Task: estimate the r2SCAN + a Boltzmann size-effect model result for tetragonal magnesium in I4/mmm ((100) single crystal, in-plane transport perpendicular to [001], fully diffuse surface scattering (p = 0)) (remark: not checked against measurements; in this method it relaxed into a higher symmetry; the lattice has imaginary phonons at 295 K in one or more functionals).
Answer: electrical resistivity at T = 295 K for a square cross-section interconnect line with 5 nm width 18.9 μΩ·cm, electrical resistivity at T = 295 K for a square cross-section interconnect line with 10 nm width 11.1 μΩ·cm and electrical resistivity at T = 295 K for a square cross-section interconnect line with 20 nm width 7.15 μΩ·cm

Q: What does r2SCAN + a Boltzmann size-effect model give for beta1-Cu₃Al (orientation-averaged, single crystal, diffuse surface scattering (p = 0)) (remark: not checked against measurements; its bulk resistivity comes from a calculation that missed its lab check; the phonons aren't converged; the lattice has imaginary phonons at 295 K in one or more functionals)?
A: The electrical resistivity at T = 295 K for a square cross-section interconnect line with 5 nm width is 18.3 μΩ·cm, the electrical resistivity at T = 295 K for a square cross-section interconnect line with 10 nm width is 11.3 μΩ·cm, the electrical resistivity at T = 295 K for a square cross-section interconnect line with 20 nm width is 7.67 μΩ·cm and the electrical resistivity at T = 295 K for a square cross-section interconnect line with 50 nm width is 5.54 μΩ·cm.

Q: What does r2SCAN + a Boltzmann size-effect model give for A15 Mo₃Sn in Pm3̄n (orientation-averaged, single crystal, diffuse surface scattering (p = 0)) (remark: not checked against measurements; its bulk resistivity comes from a calculation that missed its lab check)?
A: The electrical resistivity at T = 295 K for a square cross-section interconnect line with 5 nm width is 36.3 μΩ·cm, the electrical resistivity at T = 295 K for a square cross-section interconnect line with 10 nm width is 26.6 μΩ·cm, the electrical resistivity at T = 295 K for a square cross-section interconnect line with 20 nm width is 21.9 μΩ·cm and the electrical resistivity at T = 295 K for a square cross-section interconnect line with 50 nm width is 19.2 μΩ·cm.

Q: What does PBEsol + a Boltzmann size-effect model give for L21 LuCu₂In (orientation-averaged, single crystal, diffuse surface scattering (p = 0)) (remark: not checked against measurements; its bulk resistivity comes from a calculation that missed its lab check)?
A: The electrical resistivity at T = 295 K for a square cross-section interconnect line with 5 nm width is 40.7 μΩ·cm, the electrical resistivity at T = 295 K for a square cross-section interconnect line with 10 nm width is 27.1 μΩ·cm, the electrical resistivity at T = 295 K for a square cross-section interconnect line with 20 nm width is 20.2 μΩ·cm and the electrical resistivity at T = 295 K for a square cross-section interconnect line with 50 nm width is 16.2 μΩ·cm.

Task: estimate the r2SCAN + a Boltzmann size-effect model result for D023 zirconium trialuminide ((111)-oriented top face, current direction [11̄0], single-crystalline, specularity p = 0, D0_23 (Al3Zr-type) structure) (remark: not checked against measurements; its bulk resistivity comes from a calculation that missed its lab check).
Answer: electrical resistivity at T = 295 K for a square cross-section interconnect line with 5 nm width 28.9 μΩ·cm, electrical resistivity at T = 295 K for a square cross-section interconnect line with 10 nm width 19.9 μΩ·cm and electrical resistivity at T = 295 K for a square cross-section interconnect line with 20 nm width 14.5 μΩ·cm

Task: estimate the PBEsol + a Boltzmann size-effect model result for Pt2Mo-type VNi2 in Immm (averaged over orientations, single crystal with fully diffuse surfaces) (remark: not checked against measurements; its bulk resistivity comes from a calculation that missed its lab check).
Answer: electrical resistivity at T = 295 K for a square cross-section interconnect line with 5 nm width 42.4 μΩ·cm, electrical resistivity at T = 295 K for a square cross-section interconnect line with 10 nm width 31.0 μΩ·cm, electrical resistivity at T = 295 K for a square cross-section interconnect line with 20 nm width 25.3 μΩ·cm and electrical resistivity at T = 295 K for a square cross-section interconnect line with 50 nm width 22.1 μΩ·cm

Task: estimate the RPBE + a Boltzmann size-effect model result for tetragonal Ti₂Rh in I4/mmm (orientation-averaged, single crystal, diffuse surface scattering (p = 0)) (remark: not checked against measurements; its bulk resistivity comes from a calculation that missed its lab check).
Answer: electrical resistivity at T = 295 K for a square cross-section interconnect line with 5 nm width 43.6 μΩ·cm, electrical resistivity at T = 295 K for a square cross-section interconnect line with 10 nm width 27.7 μΩ·cm, electrical resistivity at T = 295 K for a square cross-section interconnect line with 20 nm width 19.7 μΩ·cm and electrical resistivity at T = 295 K for a square cross-section interconnect line with 50 nm width 14.9 μΩ·cm

Q: What does r2SCAN + a Boltzmann size-effect model give for B1 zirconium nitride ((110) single crystal, in-plane transport perpendicular to [11̄0], fully diffuse surface scattering (p = 0)) (remark: not checked against measurements; its bulk resistivity comes from a calculation that missed its lab check; the phonons aren't converged)?
A: The electrical resistivity at T = 295 K for a square cross-section interconnect line with 5 nm width is 24.5 μΩ·cm, the electrical resistivity at T = 295 K for a square cross-section interconnect line with 10 nm width is 19.3 μΩ·cm and the electrical resistivity at T = 295 K for a square cross-section interconnect line with 20 nm width is 16.6 μΩ·cm.

Q: What does r2SCAN + a Boltzmann size-effect model give for L10 PdZn in P4/mmm ((100) single crystal, in-plane transport perpendicular to [010], fully diffuse surface scattering (p = 0)) (remark: not checked against measurements; its bulk resistivity comes from a calculation that missed its lab check)?
A: The electrical resistivity at T = 295 K for a square cross-section interconnect line with 5 nm width is 17.6 μΩ·cm, the electrical resistivity at T = 295 K for a square cross-section interconnect line with 10 nm width is 10.3 μΩ·cm and the electrical resistivity at T = 295 K for a square cross-section interconnect line with 20 nm width is 6.55 μΩ·cm.

Task: estimate the PBEsol + a Boltzmann size-effect model result for hexagonal LuCd₂ in P6/mmm ((112̄0) surface orientation, [0001] transport direction, no grain boundaries, purely diffuse surface scattering) (remark: not checked against measurements; its bulk resistivity comes from a calculation that missed its lab check; the phonons aren't converged; the lattice has imaginary phonons at 295 K in one or more functionals).
Answer: electrical resistivity at T = 295 K for a square cross-section interconnect line with 5 nm width 21.6 μΩ·cm, electrical resistivity at T = 295 K for a square cross-section interconnect line with 10 nm width 17.2 μΩ·cm and electrical resistivity at T = 295 K for a square cross-section interconnect line with 20 nm width 15.1 μΩ·cm

Task: estimate the r2SCAN + a Boltzmann size-effect model result for tetragonal YCo₂Si₂ in I4/mmm (orientation-averaged, single crystal, diffuse surface scattering (p = 0)) (remark: not checked against measurements; its bulk resistivity comes from a calculation that missed its lab check).
Answer: electrical resistivity at T = 295 K for a square cross-section interconnect line with 5 nm width 45.4 μΩ·cm, electrical resistivity at T = 295 K for a square cross-section interconnect line with 10 nm width 29.5 μΩ·cm, electrical resistivity at T = 295 K for a square cross-section interconnect line with 20 nm width 21.3 μΩ·cm and electrical resistivity at T = 295 K for a square cross-section interconnect line with 50 nm width 16.4 μΩ·cm

Task: estimate the r2SCAN + a Boltzmann size-effect model result for D022 Al3Ta in I4/mmm ((001) top surface, current in that plane and perpendicular to [100], single crystal with fully diffuse surfaces, D022 structure) (remark: not checked against measurements; its bulk resistivity comes from a calculation that missed its lab check).
Answer: electrical resistivity at T = 295 K for a square cross-section interconnect line with 5 nm width 143 μΩ·cm, electrical resistivity at T = 295 K for a square cross-section interconnect line with 10 nm width 85.2 μΩ·cm and electrical resistivity at T = 295 K for a square cross-section interconnect line with 20 nm width 55.1 μΩ·cm

Q: What does r2SCAN + a Boltzmann size-effect model give for rhombohedral LaNi₂Si in R3̄m ((0001) single crystal, in-plane transport perpendicular to [112̄0], fully diffuse surface scattering (p = 0)) (remark: not checked against measurements; its bulk resistivity comes from a calculation that missed its lab check)?
A: The electrical resistivity at T = 295 K for a square cross-section interconnect line with 5 nm width is 25.0 μΩ·cm, the electrical resistivity at T = 295 K for a square cross-section interconnect line with 10 nm width is 18.7 μΩ·cm and the electrical resistivity at T = 295 K for a square cross-section interconnect line with 20 nm width is 15.4 μΩ·cm.

Task: estimate the r2SCAN + a Boltzmann size-effect model result for vanadium aluminum carbide MAX phase ((0001) single crystal, in-plane transport perpendicular to [112̄0], fully diffuse surface scattering (p = 0)) (remark: not checked against measurements; its bulk resistivity comes from a calculation that missed its lab check).
Answer: electrical resistivity at T = 295 K for a square cross-section interconnect line with 5 nm width 28.1 μΩ·cm, electrical resistivity at T = 295 K for a square cross-section interconnect line with 10 nm width 21.0 μΩ·cm and electrical resistivity at T = 295 K for a square cross-section interconnect line with 20 nm width 17.3 μΩ·cm

Q: What does r2SCAN + a Boltzmann size-effect model give for stage-1 LiC₆ ((112̄0) single crystal, in-plane transport perpendicular to [0001], fully diffuse surface scattering (p = 0)) (remark: not checked against measurements; its bulk resistivity comes from a calculation that missed its lab check)?
A: The electrical resistivity at T = 295 K for a square cross-section interconnect line with 5 nm width is 15.6 μΩ·cm, the electrical resistivity at T = 295 K for a square cross-section interconnect line with 10 nm width is 9.09 μΩ·cm and the electrical resistivity at T = 295 K for a square cross-section interconnect line with 20 nm width is 5.74 μΩ·cm.

Q: What does r2SCAN + a Boltzmann size-effect model give for tetragonal YNi₂Ge₂ in I4/mmm ((101) surface orientation, [010] transport direction, no grain boundaries, purely diffuse surface scattering) (remark: not checked against measurements; its bulk resistivity comes from a calculation that missed its lab check)?
A: The electrical resistivity at T = 295 K for a square cross-section interconnect line with 5 nm width is 58.1 μΩ·cm, the electrical resistivity at T = 295 K for a square cross-section interconnect line with 10 nm width is 43.7 μΩ·cm and the electrical resistivity at T = 295 K for a square cross-section interconnect line with 20 nm width is 36.2 μΩ·cm.

Task: estimate the r2SCAN + a Boltzmann size-effect model result for tetragonal LuOs₂Si₂ in I4/mmm ((101) single crystal, in-plane transport perpendicular to [010], fully diffuse surface scattering (p = 0)) (remark: not checked against measurements; its bulk resistivity comes from a calculation that missed its lab check).
Answer: electrical resistivity at T = 295 K for a square cross-section interconnect line with 5 nm width 35.6 μΩ·cm, electrical resistivity at T = 295 K for a square cross-section interconnect line with 10 nm width 26.8 μΩ·cm and electrical resistivity at T = 295 K for a square cross-section interconnect line with 20 nm width 22.3 μΩ·cm

Task: estimate the r2SCAN+SOC + a Boltzmann size-effect model result for RhZn in Pm-3m (averaged over orientations, single crystal with fully diffuse surfaces) (remark: not checked against measurements; its bulk resistivity comes from a calculation that missed its lab check).
Answer: electrical resistivity at T = 295 K for a square cross-section interconnect line with 5 nm width 19.3 μΩ·cm, electrical resistivity at T = 295 K for a square cross-section interconnect line with 10 nm width 12.2 μΩ·cm, electrical resistivity at T = 295 K for a square cross-section interconnect line with 20 nm width 8.54 μΩ·cm and electrical resistivity at T = 295 K for a square cross-section interconnect line with 50 nm width 6.36 μΩ·cm

Q: What does r2SCAN + a Boltzmann size-effect model give for MgPd5P in P4/mmm ((001) top surface, current in that plane and perpendicular to [100], single crystal with fully diffuse surfaces) (remark: not checked against measurements; its bulk resistivity comes from a calculation that missed its lab check)?
A: The electrical resistivity at T = 295 K for a square cross-section interconnect line with 5 nm width is 44.5 μΩ·cm, the electrical resistivity at T = 295 K for a square cross-section interconnect line with 10 nm width is 28.7 μΩ·cm and the electrical resistivity at T = 295 K for a square cross-section interconnect line with 20 nm width is 20.5 μΩ·cm.

Task: estimate the r2SCAN + a Boltzmann size-effect model result for fcc Ir in Fm-3m ((111) top surface, current in that plane and perpendicular to [10-1], single crystal with fully diffuse surfaces) (remark: not checked against measurements).
Answer: electrical resistivity at T = 295 K for a square cross-section interconnect line with 5 nm width 12.1 μΩ·cm, electrical resistivity at T = 295 K for a square cross-section interconnect line with 10 nm width 8.20 μΩ·cm and electrical resistivity at T = 295 K for a square cross-section interconnect line with 20 nm width 6.31 μΩ·cm

Task: estimate the RPBE + a Boltzmann size-effect model result for Sc2RuIn in P4/mmm (averaged over orientations, single crystal with fully diffuse surfaces) (remark: not checked against measurements; its bulk resistivity comes from a calculation that missed its lab check).
Answer: electrical resistivity at T = 295 K for a square cross-section interconnect line with 5 nm width 59.4 μΩ·cm, electrical resistivity at T = 295 K for a square cross-section interconnect line with 10 nm width 37.1 μΩ·cm, electrical resistivity at T = 295 K for a square cross-section interconnect line with 20 nm width 26.0 μΩ·cm and electrical resistivity at T = 295 K for a square cross-section interconnect line with 50 nm width 19.5 μΩ·cm

Q: What does PBEsol + a Boltzmann size-effect model give for L10 PtZn in P4/mmm (averaged over orientations, single crystal with fully diffuse surfaces) (remark: not checked against measurements; its bulk resistivity comes from a calculation that missed its lab check)?
A: The electrical resistivity at T = 295 K for a square cross-section interconnect line with 5 nm width is 24.3 μΩ·cm, the electrical resistivity at T = 295 K for a square cross-section interconnect line with 10 nm width is 13.9 μΩ·cm, the electrical resistivity at T = 295 K for a square cross-section interconnect line with 20 nm width is 8.52 μΩ·cm and the electrical resistivity at T = 295 K for a square cross-section interconnect line with 50 nm width is 5.22 μΩ·cm.

Q: What does r2SCAN + a Boltzmann size-effect model give for tetragonal YRu₂Si₂ in I4/mmm ((111) surface orientation, [11̄0] transport direction, no grain boundaries, purely diffuse surface scattering) (remark: not checked against measurements; its bulk resistivity comes from a calculation that missed its lab check)?
A: The electrical resistivity at T = 295 K for a square cross-section interconnect line with 5 nm width is 41.6 μΩ·cm, the electrical resistivity at T = 295 K for a square cross-section interconnect line with 10 nm width is 30.5 μΩ·cm and the electrical resistivity at T = 295 K for a square cross-section interconnect line with 20 nm width is 24.5 μΩ·cm.

Q: What does PBEsol + a Boltzmann size-effect model give for rock salt lutetium monosulfide in Fm3̄m (orientation-averaged, single crystal, diffuse surface scattering (p = 0)) (remark: not checked against measurements; its bulk resistivity comes from a calculation that missed its lab check)?
A: The electrical resistivity at T = 295 K for a square cross-section interconnect line with 5 nm width is 37.1 μΩ·cm, the electrical resistivity at T = 295 K for a square cross-section interconnect line with 10 nm width is 27.6 μΩ·cm, the electrical resistivity at T = 295 K for a square cross-section interconnect line with 20 nm width is 23.1 μΩ·cm and the electrical resistivity at T = 295 K for a square cross-section interconnect line with 50 nm width is 20.6 μΩ·cm.

Task: estimate the r2SCAN + a Boltzmann size-effect model result for hexagonal close-packed zinc ((101̄1) single crystal, in-plane transport perpendicular to [1̄21̄0], fully diffuse surface scattering (p = 0)) (remark: not checked against measurements).
Answer: electrical resistivity at T = 295 K for a square cross-section interconnect line with 5 nm width 23.2 μΩ·cm, electrical resistivity at T = 295 K for a square cross-section interconnect line with 10 nm width 15.5 μΩ·cm and electrical resistivity at T = 295 K for a square cross-section interconnect line with 20 nm width 11.5 μΩ·cm

Task: estimate the r2SCAN + a Boltzmann size-effect model result for IrO2 in P42/mnm ((101) top surface, current along [010], single crystal with fully diffuse surfaces) (remark: not checked against measurements; its bulk resistivity comes from a calculation that missed its lab check).
Answer: electrical resistivity at T = 295 K for a square cross-section interconnect line with 5 nm width 25.8 μΩ·cm, electrical resistivity at T = 295 K for a square cross-section interconnect line with 10 nm width 16.7 μΩ·cm and electrical resistivity at T = 295 K for a square cross-section interconnect line with 20 nm width 11.9 μΩ·cm

Task: estimate the r2SCAN + a Boltzmann size-effect model result for α-ThSi2-type lanthanum disilicide ((001) single crystal, in-plane transport perpendicular to [100], fully diffuse surface scattering (p = 0)) (remark: not checked against measurements; its bulk resistivity comes from a calculation that missed its lab check).
Answer: electrical resistivity at T = 295 K for a square cross-section interconnect line with 5 nm width 45.2 μΩ·cm, electrical resistivity at T = 295 K for a square cross-section interconnect line with 10 nm width 33.8 μΩ·cm and electrical resistivity at T = 295 K for a square cross-section interconnect line with 20 nm width 27.8 μΩ·cm

Task: estimate the r2SCAN + a Boltzmann size-effect model result for ZrNi2Al5 in I4/mmm ((101) top surface, current in that plane and perpendicular to [010], single crystal with fully diffuse surfaces) (remark: not checked against measurements; its bulk resistivity comes from a calculation that missed its lab check).
Answer: electrical resistivity at T = 295 K for a square cross-section interconnect line with 5 nm width 111 μΩ·cm, electrical resistivity at T = 295 K for a square cross-section interconnect line with 10 nm width 68.0 μΩ·cm and electrical resistivity at T = 295 K for a square cross-section interconnect line with 20 nm width 46.1 μΩ·cm

Q: What does RPBE + a Boltzmann size-effect model give for orthorhombic LaPd in Cmcm (orientation-averaged, single crystal, diffuse surface scattering (p = 0)) (remark: not checked against measurements; its bulk resistivity comes from a calculation that missed its lab check)?
A: The electrical resistivity at T = 295 K for a square cross-section interconnect line with 5 nm width is 48.9 μΩ·cm, the electrical resistivity at T = 295 K for a square cross-section interconnect line with 10 nm width is 34.5 μΩ·cm, the electrical resistivity at T = 295 K for a square cross-section interconnect line with 20 nm width is 27.4 μΩ·cm and the electrical resistivity at T = 295 K for a square cross-section interconnect line with 50 nm width is 23.5 μΩ·cm.

Q: What does r2SCAN + a Boltzmann size-effect model give for B32 LiZn ((111) surface orientation, [101̄] transport direction, no grain boundaries, purely diffuse surface scattering) (remark: not checked against measurements; its bulk resistivity comes from a calculation that missed its lab check)?
A: The electrical resistivity at T = 295 K for a square cross-section interconnect line with 5 nm width is 24.9 μΩ·cm, the electrical resistivity at T = 295 K for a square cross-section interconnect line with 10 nm width is 15.8 μΩ·cm and the electrical resistivity at T = 295 K for a square cross-section interconnect line with 20 nm width is 11.3 μΩ·cm.

Q: What does r2SCAN + a Boltzmann size-effect model give for A15 Mo3Si in Pm-3n ((001) top surface, current along [100], single crystal with fully diffuse surfaces) (remark: not checked against measurements; its bulk resistivity comes from a calculation that missed its lab check)?
A: The electrical resistivity at T = 295 K for a square cross-section interconnect line with 5 nm width is 33.4 μΩ·cm, the electrical resistivity at T = 295 K for a square cross-section interconnect line with 10 nm width is 22.9 μΩ·cm and the electrical resistivity at T = 295 K for a square cross-section interconnect line with 20 nm width is 17.6 μΩ·cm.

Task: estimate the r2SCAN + a Boltzmann size-effect model result for alpha-TiCr₂ ((110) surface orientation, [11̄0] transport direction, no grain boundaries, purely diffuse surface scattering) (remark: not checked against measurements; its bulk resistivity comes from a calculation that missed its lab check).
Answer: electrical resistivity at T = 295 K for a square cross-section interconnect line with 5 nm width 38.6 μΩ·cm, electrical resistivity at T = 295 K for a square cross-section interconnect line with 10 nm width 26.5 μΩ·cm and electrical resistivity at T = 295 K for a square cross-section interconnect line with 20 nm width 20.2 μΩ·cm